DFT results

crystal	functional	remark	result
Bi(0001)/YF3(111) interface	r2SCAN+rVV10 with HSE06 band edges	-	ΦBn 4.10 eV
rhombohedral KPrO2(10-14) contacted by hexagonal AuSn(0001), coincidence cell 3	r2SCAN+rVV10 with HSE06 band edges	this method failed a lab check: a barrier's change between two metals on one substrate; 4f levels left out	ΦBn 2.45 eV; ΦBp 2.58 eV
hexagonal CdS(11-20) contacted by cubic V3Sn(100)	r2SCAN+rVV10 with HSE06 band edges	this method failed a lab check: a barrier's change between two metals on one substrate	ΦBn 0.224 eV; ΦBp 1.97 eV
cubic BaO(100) contacted by fcc Ni(100)	r2SCAN+rVV10 with HSE06 band edges	this method failed a lab check: a barrier's change between two metals on one substrate	ΦBn 1.31 eV; ΦBp 1.92 eV